Calculated properties

PtSSe/ZrS2 vdW heterojunction by r²SCAN+rVV10 with HSE06 band edges (remark: this method failed a lab check: barrier for holes) -> valence band offset ΔE_v (positive if lower in PtSSe) -0.903 eV
WSSe/PtSTe vdW heterojunction by r²SCAN+rVV10 with HSE06 band edges (remark: this method failed a lab check: barrier for holes) -> valence band offset ΔE_v (positive if lower in WSSe) 0.256 eV